Calculated properties

Hg3MgS8Zn4 [R3m, No. 160] by optB88-vdW → harmonic average of the effective mass of holes over crystal directions 0.275 m_0
Ga2InN9Sc6 [P-31m, No. 162] by PBE (remark: doubtful) → harmonic average of the effective mass of holes over crystal directions 0.554 m_0
AsLi4P3Zn4 [P-43m, No. 215] by LDA → harmonic average of the effective mass of holes over crystal directions 0.201 m_0, Voigt–Reuss–Hill shear modulus 54.56 GPa, Hill-averaged Young's modulus 132.2 GPa, maximum zone-centre vibrational frequency of the computational cell 417.3 1/cm, ΔE_mix vs. F-43m LiZnAs and F-43m LiZnP 3.189 meV/atom, VRH Poisson's ratio 0.211
Ag4O4W [I4/mmm, No. 139] by LDA (remark: doubtful) → harmonic average of the effective mass of holes over crystal directions 0.264 m_0
Na2O4S [Cmcm, No. 63] by PBE → harmonic average of the effective mass of holes over crystal directions 3.457 m_0
InLiO2 [R-3m, No. 166] by PBEsol (remark: doubtful) → harmonic average of the effective mass of holes over crystal directions 1.095 m_0
Bi2Sb2SeTe5 [Pm, No. 6], 2D form, number of layers: 2 by r2SCAN+D3(BJ) → harmonic average of the effective mass of holes over crystal directions 0.605 m_0
NbO8TaY2 [P-1, No. 2] by PBE → harmonic average of the effective mass of holes over crystal directions 3.772 m_0
HfZrTi6O16 [Pmmm] by r²SCAN → harmonic average of the effective mass of holes over crystal directions 2.176 m_0
SnGe3O8 [C2/m] by TASK → harmonic average of the effective mass of holes over crystal directions 1.247 m_0
GeN8Si4Zr [Pm, No. 6] by PBE → harmonic average of the effective mass of holes over crystal directions 1.271 m_0
BiSbSeTe2 [C2/m, No. 12] by BLYP+D3(BJ) (remark: doubtful: the gap is so narrow that the bands may be inverted) → harmonic average of the effective mass of holes over crystal directions 0.113 m_0
Ge2O6Ti [C2/c, No. 15] by r²SCAN (remark: doubtful) → harmonic average of the effective mass of holes over crystal directions 2.521 m_0
YGe2TaO8 [I-4m2] by PBE → harmonic average of the effective mass of holes over crystal directions 2.671 m_0
AgP2SbSe6 [C2, No. 5] by PBE+D3(BJ) → harmonic average of the effective mass of holes over crystal directions 0.745 m_0
MgMoO6PbSr [I-4, No. 82] by PBE (remark: doubtful) → harmonic average of the effective mass of holes over crystal directions 1.519 m_0
Ga3Al3As3Sb2P [P31m] by r2SCAN+D3(BJ) → harmonic average of the effective mass of holes over crystal directions 0.220 m_0, ΔE_mix vs. P3m1 GaAlAsSb and P3m1 GaAlAsP -5.684 meV/atom
MgZnSiGeO6 [R3] by PBE (remark: doubtful) → harmonic average of the effective mass of holes over crystal directions 2.917 m_0
Ge3SSb2Se2Te3 [Cm, No. 8] by LDA (remark: doubtful) → harmonic average of the effective mass of holes over crystal directions 0.349 m_0
Cd2HfO6Sn [Cm, No. 8] by PBEsol (remark: doubtful) → harmonic average of the effective mass of holes over crystal directions 2.384 m_0
Al2As5BIn2 [Cm, No. 8] by LDA → harmonic average of the effective mass of holes over crystal directions 0.115 m_0
AlI3O9 [P63] by PBEsol (remark: doubtful) → harmonic average of the effective mass of holes over crystal directions 3.608 m_0
beta-OPb, 2D form, number of layers: 2 by LDA → harmonic average of the effective mass of holes over crystal directions 1.805 m_0
C2HfSi [P3m1, No. 156] by PBEsol → harmonic average of the effective mass of holes over crystal directions 0.921 m_0, Voigt–Reuss–Hill shear modulus 62.65 GPa, Hill-averaged Young's modulus 167.7 GPa, elastic constant C11 288.8 GPa, elastic constant C12 102.6 GPa